Calculated properties

Cu4MgCaSr2As4 (C2/m) | r2SCAN meta-GGA | average of the 3 shortest interatomic distances from the As site: 2.419 angstrom
Zr2HfBa3As6 (C2/m) | r2SCAN meta-GGA | average of the 3 shortest interatomic distances from the As site: 2.784 angstrom
Al2InAsSb2 (Cm) | r2SCAN meta-GGA | average of the 3 shortest interatomic distances from the As site: 2.508 angstrom